DFT results

formula, space group, case, method, ΔH_f [eV per atom], experiment
LiBe3O2F3, #119, -, r²SCAN, -3.13, -
LaFeB4, #65, ISPIN = 1, r²SCAN, -0.35, -
Rb2BaCl4, I-42d, -, r²SCAN0, -2.57, -
rock-salt CoO, #225, -, r²SCANh, -1.38, "formation enthalpy -239.3 kJ/mol (cubic, 298 K)"
RbAg2As, P4/nmm, -, r²SCAN+rVV10, -0.27, -
CsSbI6, #15, -, r²SCAN+rVV10, -0.59, -
HgZnGeS4, Pc, -, HSE, -0.50, -
Sc2NiSi2, #12, -, r²SCAN, -0.89, -
SrLu2O4, Fd-3m, -, r²SCANh, -3.61, -
LiNiSn, #63, -, r²SCAN, -0.25, -
V2O5, #80, -, r²SCAN+U, -2.23, V2O5 (Pmmn): formation enthalpy -373 kcal/mol (298 K)
Mn2Al3Si2, #139, -, r²SCAN, -0.17, -
Cs2PtPo2, #71, -, r²SCAN+rVV10, -0.79, -
Mn4Br5Cl5, #8, -, r²SCAN+rVV10, -1.27, -
MgTi2Si2, #127, -, r²SCAN, -0.50, -
TiW2B4C, #194, -, r²SCAN, -0.52, -
LiY3Zn2Bi4, #194, -, r²SCAN, -0.71, -
ZrPdSb, #62, -, r²SCAN, -0.80, -
LiMn(CO3)2, #2, -, r²SCAN+U, -1.83, -
MgNiO2, #123, -, r²SCAN, -2.09, -
RbNa3Pd2C4, #11, -, r²SCAN+rVV10, 0.01, -
LiFeScSe3, P6322, -, r²SCAN+rVV10, -1.29, -
LaGdAu2Ge2, #156, -, r²SCAN, -0.93, -
Sr2NI, #166, -, r²SCAN, -1.30, -